CdHgTe2 [P-4m2] by TPSS (remark: doubtful: it includes the strain energy of another functional's geometry) => ΔH$_{mix}$ relative to CdTe (F$\bar{4}$3m) and HgTe (F$\bar{4}$3m) 5.036 meV atom⁻¹